Simulation summary

Compound, Symmetry, Case, Method, Surface energy [J/m²]
orthorhombic CuGdBaTe₃, "Cmcm, orthorhombic", (130) face, r2SCAN meta-GGA, 0.36
cubic spinel V₂CdO₄, -, (210) face, r2SCAN meta-GGA, 1.32
Tl3S2, Pm, (201) surface, r2SCAN+rVV10, 0.35
orthorhombic NiFe₂B, "Pnma, orthorhombic", (010) face, r2SCAN meta-GGA, 2.58